Calculated properties

crystal	symmetry	case	theory	result
Ca2MgPt4Si3	P-4m2	-	r2SCAN	N(E) within ~0.4 eV of EF 0.481 states/eV per atom
L12 PtNi3	-	-	LDA	N(E) within ~0.4 eV of EF 1.636 states/eV per atom; spin polarization P close to the Fermi level -40.13 %; highest spin magnetic moment among all atomic sites 0.634 Bohr magnetons
Au5Cu7	C2/m	neutral Cu vacancy (site 1 of 4), 36-atom cell	PBEsol	N(E) within ~0.4 eV of EF 0.307 states/eV per atom
cubic MnCoSb	Fm-3m, #225	Ge substituting for Sb (site 1 of 2), 1/8 substitution	HSE03	N(E) within ~0.4 eV of EF 0.363 states/eV per atom; spin polarization P close to the Fermi level 5.77 %; net spin magnetisation per cell 39.23 Bohr magnetons; highest spin magnetic moment among all atomic sites 3.948 Bohr magnetons